First-principles data

HSE06 with spin-orbit coupling where it matters, at 300 K gives Sn2Ge2O7 in C2 a conduction-band DOS effective mass from HSE06 of 1.22 m_e. RPBE predicts that the (010) surface of MgCd2Se3 in Imm2 (remark: relaxed again to a volume 8% larger than its try's) has a DFT (RPBE) adsorption energy for H* of 1.43 eV.